[PBEsol+D3] rhombohedral RbLaSe2 (space group R-3m, No. 166): mean electron mass = 0.57 electron masses
[HSE06] trigonal MgDy2S3 (space group P-3m1, No. 164): computed band gap = 0.0 eV
[optB86b-vdW] orthorhombic ZrNiSi2 (space group Pmn2_1, No. 31): computed band gap = 0.0 eV
[mBJ] tetragonal YbBiO4 (space group I4_1/amd, No. 141), in the YbVO4 lattice (remark: 4f levels left out): hole mass (harmonic mean over directions) = 0.597 m_e